DFT results

Calculations on F incorporated on the O sublattice next to Sr incorporated on the Hf sublattice in m-HfO2 (charge 0, spin 1/2, on the O site with 3 Hf at a mean 2.08 Å, about C1 symmetry, nucleus: Sr with 1 F at 2.30 Å and 6 O at 2.31 to 2.47 Å, part of the defect, 2.37 Å from the atom with the most spin) with PBEsol on HSE06 geometries (remark: this charge is never the stable one; the sign means little, as η is near 1) yield a quadrupole coupling eQVzz/h of ⁸⁷Sr of -66.3 MHz.